DFT results

Calculations on Fe$_2$TbB$_2$ (I4/mmm, tetragonal) with r²SCAN yield an electrons per atom (filled shells, Tb 5d) of 2.1, a band centre from the Fermi level (filled shells, Tb 5d) of -3.27 eV, an electrons per atom (filled shells, Fe 3d) of 6.7, a band centre from the Fermi level (filled shells, Fe 3d) of -2.73 eV, an electrons per atom (filled shells, B 2p) of 2.6 and a band centre from the Fermi level (filled shells, B 2p) of -3.22 eV.
Calculations on La$_6$GeP$_2$S$_3$ (C2/m, monoclinic) with r2SCAN+rVV10 yield an electrons per atom (filled shells, La 5d) of 2.0, an electrons per atom (filled shells, La 4f) of 0.2, a band centre from the Fermi level (filled shells, La 4f) of -2.26 eV, an electrons per atom (filled shells, Ge 4s) of 1.3, a band centre from the Fermi level (filled shells, Ge 4s) of -7.54 eV and an electrons per atom (filled shells, Ge 4p) of 3.0.
Calculations on AuCaSrSb (F$\bar{4}$3m, cubic) with r2SCAN+rVV10 yield an electrons per atom (filled shells, Au 5d) of 9.9, a band centre from the valence band top (filled shells, Au 5d) of -4.18 eV, an electrons per atom (filled shells, Sb 5s) of 1.8, a band centre from the valence band top (filled shells, Sb 5s) of -9.10 eV, an electrons per atom (filled shells, Sb 5p) of 4.7 and a band centre from the valence band top (filled shells, Sb 5p) of -2.08 eV.
With r2SCAN+U+rVV10, we obtain for NiSeO3 (C2/m) an electrons per atom (filled shells, Ni 3d) of 8.2, a band centre from the valence band top (filled shells, Ni 3d) of -2.79 eV, an electrons per atom (filled shells, Se 4p) of 2.1, a band centre from the valence band top (filled shells, Se 4p) of -5.13 eV, an electrons per atom (filled shells, O 2p) of 5.0 and a band centre from the valence band top (filled shells, O 2p) of -3.25 eV.
Calculations on NbMo2Te4Se2 (R3m) with r2SCAN+rVV10 yield an electrons per atom (filled shells, Nb 4d) of 4.0, an electrons per atom (filled shells, Mo 4d) of 5.5, a band centre from the Fermi level (filled shells, Mo 4d) of -2.18 eV, an electrons per atom (filled shells, Te 5s) of 1.8, a band centre from the Fermi level (filled shells, Te 5s) of -11.18 eV and an electrons per atom (filled shells, Te 5p) of 4.0.
With r²SCAN, we obtain for Zr$_2$Sb (Pnma, orthorhombic) an electrons per atom (filled shells, Zr 4d) of 3.2, a band centre from the Fermi level (filled shells, Zr 4d) of -1.54 eV, an electrons per atom (filled shells, Sb 5s) of 1.4, a band centre from the Fermi level (filled shells, Sb 5s) of -10.12 eV, an electrons per atom (filled shells, Sb 5p) of 3.6 and a band centre from the Fermi level (filled shells, Sb 5p) of -3.54 eV.
Calculations on SrCaCu2Ge2 (P-3m1) with r²SCAN yield an electrons per atom (filled shells, Cu 3d) of 9.7, a band centre from the Fermi level (filled shells, Cu 3d) of -2.95 eV, an electrons per atom (filled shells, Ge 4s) of 1.6, a band centre from the Fermi level (filled shells, Ge 4s) of -8.19 eV, an electrons per atom (filled shells, Ge 4p) of 3.8 and a band centre from the Fermi level (filled shells, Ge 4p) of -1.86 eV.
Calculations on AmLaBr$_4$ (C2/c, monoclinic) with r2SCAN+rVV10 yield an electrons per atom (filled shells, Am 5f) of 7.0, a band centre from the valence band top (filled shells, Am 5f) of -1.41 eV, an electrons per atom (filled shells, Br 4p) of 5.3 and a band centre from the valence band top (filled shells, Br 4p) of -5.87 eV.
Calculations on SnYOSe$_2$ (P4/nmm, tetragonal) with r2SCAN+rVV10 yield an electrons per atom (filled shells, O 2p) of 4.9, a band centre from the Fermi level (filled shells, O 2p) of -3.34 eV, an electrons per atom (filled shells, Se 4p) of 4.5 and a band centre from the Fermi level (filled shells, Se 4p) of -2.68 eV.
Calculations on Tl$_4$OBrF (P2$_1$/m, monoclinic) with r2SCAN+rVV10 yield an electrons per atom (filled shells, Tl 6s) of 1.7, a band centre from the valence band top (filled shells, Tl 6s) of -3.70 eV, an electrons per atom (filled shells, Tl 6p) of 0.8, a band centre from the valence band top (filled shells, Tl 6p) of -2.67 eV, an electrons per atom (filled shells, O 2p) of 4.9 and a band centre from the valence band top (filled shells, O 2p) of -1.78 eV.
Calculations on Al$_7$Mo$_4$Ce$_4$C$_3$ (P$\bar{1}$, triclinic) with r²SCAN yield an electrons per atom (filled shells, Ce 5d) of 2.5, a band centre from the Fermi level (filled shells, Ce 5d) of -2.38 eV, an electrons per atom (filled shells, Ce 4f) of 1.0, a band centre from the Fermi level (filled shells, Ce 4f) of -0.52 eV, an electrons per atom (filled shells, Mo 4d) of 5.1 and a band centre from the Fermi level (filled shells, Mo 4d) of -2.93 eV.
Calculations on Pt6SnSb (P4/mmm) with r²SCAN yield an electrons per atom (filled shells, Pt 5d) of 9.1, a band centre from the Fermi level (filled shells, Pt 5d) of -3.78 eV, an electrons per atom (filled shells, Sn 5s) of 1.4, a band centre from the Fermi level (filled shells, Sn 5s) of -8.83 eV, an electrons per atom (filled shells, Sn 5p) of 2.5 and a band centre from the Fermi level (filled shells, Sn 5p) of -5.81 eV.